| formula | symmetry | case | theory | remark | result |
|---|---|---|---|---|---|
| NiAl | Pm-3m | dissolved Ga, rich limits set by the pure elements or spontaneous vacancies, ignoring other compounds | RPBE on r²SCAN geometries | the same calculation in r2SCAN missed its lab check; this route is in doubt | equilibrium activation energy for diffusion by the Ni vacancy mechanism, relative to its most stable site (Ni-rich limit) 5.87 eV; Q (V_Al mechanism, equilibrium, Ni-rich, from the most stable site) 2.45 eV; Q (V_Ni mechanism, equilibrium, Al-rich, from the most stable site) 2.74 eV; equilibrium activation energy for diffusion by the Al vacancy mechanism, relative to its most stable site (Al-rich limit) 3.49 eV |
| NiSi | Pnma | dissolved Mo, rich limits set by the pure elements or spontaneous vacancies, ignoring other compounds | PBEsol on r²SCAN geometries | the same calculation in r2SCAN missed its lab check | equilibrium activation energy for diffusion by the Ni vacancy mechanism, relative to its most stable site (Ni-rich limit) 3.95 eV; Q (V_Ni mechanism, equilibrium, Si-rich, from the most stable site) 2.77 eV |